Simulation summary

Within DFT (r2SCAN), a neutral hafnium monovacancy in titanium hafnium niobium carbide (Ti2HfNb2C5) (R3m, rhombohedral) (40-atom cell, from the pure elements) (remark: doubtful: the cell's symmetry or starting geometry may have kept it from a lower structure) is found to have an energy of formation of 7.71 eV.

The (0 1 0) facet of ordered In0.5Al0.5S (Ima2, orthorhombic) (9.0 Å film) was studied in HISS, where its ionization energy equals 6.25 eV.

Within hybrid DFT (HSE06), yttrium aluminum sulfide (Y3Al2S6) (C2/m, monoclinic) (remark: doubtful: it includes the strain energy of another functional's geometry) is found to have a formation energy per atom of -1.57 eV atom⁻¹.

Within DFT (PBEsol), a neutral niobium-on-tungsten antisite defect in alpha-LiNbWO6 (36-atom cell, from the pure elements) (remark: doubtful: two programs disagree under PBEsol) is found to have an energy of formation of 0.53 eV.

Within MACE-MPA-0 (machine-learned potential), the (0 1 0) facet of lithium thallium zinc selenide (LiTlZnSe2) (C2/m, monoclinic) (8.3 Å film) is found to have a surface energy of 0.27 J m⁻².

calcium hafnium bromide (CaHfBr6) (Pmma, orthorhombic) was studied in rVV10, where its polycrystalline shear modulus in the Voigt-Reuss-Hill approximation equals 11.49 GPa, its E_VRH equals 30.22 GPa, its maximum zone-centre vibrational frequency of the computational cell equals 231.1 1/cm and its Hill-averaged Poisson ratio equals 0.316.

ordered PbSn2S1.5Se1.5 (P3m1, trigonal) was studied in DFT (r2SCAN), where its lattice parameter a equals 4.213 angstrom and its lattice constant c equals 20.66 angstrom.

Within HISS, the (11-20) facet of ordered Mg0.25Cd0.75Se0.75Te0.25 (P3m1, trigonal) (4.4 Å film) is found to have a calculated min. direct gap of 3.500 eV.

Cerium on the niobium site in NbS (niobium(II) sulfide) (P3m1, trigonal) (1 in 18) was studied in WC, where its density of states N(E) averaged over approximately E_F ± 0.4 eV equals 0.730 states/eV per atom.

Within LC-ωPBE, bismuth on the magnesium site (next to 2 S and 2 Te) in Mg3Zn3S2Te4 (P1, triclinic) (1 in 9) is found to have a calculated E_gap (HOMO-LUMO) of 5.456 eV, a total spin magnetic moment of the cell of 1 μB and a maximum local spin moment of 0.336 μB.

Within DFT (PBEsol), the (010) surface of In4GaAs4Sb (Cm) (8.6 Å film) is found to have a surface energy of 0.50 J m⁻².

The (0 1 0) facet of Ag2GeS2Te (Imm2, orthorhombic) (17.8 Å film) was studied in DFT (r2SCAN), where its electron affinity χ equals 4.69 eV.

Within hybrid DFT (HSE06), Te substituting for Se (next to 1 Ti and 2 W) in W2TiMoSe8 (Pmm2) (1 in 16) (remark: doubtful: the average over energy may be far from the value at the Fermi level itself, and can even change the other way) is found to have a density of states N(E) averaged over approximately E_F ± 0.4 eV of 0.204 states/eV per atom.

The (1 0 0) facet of tantalum niobium chromium nitride (TaNb2CrN2) (P4/nmm, tetragonal) (4.6 Å film) was studied in MACE-MPA-0 (machine-learned potential), where its surface energy equals 2.37 J m⁻².

Ge11C (C2, monoclinic) was studied in DFT (PBEsol), where its compression modulus equals 64 GPa.

The (1 1 0) facet of Mg-Au-In compound MgAuIn (F-43m, cubic) (4.5 Å film) was studied in TASK, where its density of states N(E) averaged over approximately E_F ± 0.2 eV equals 0.544 states/eV per atom.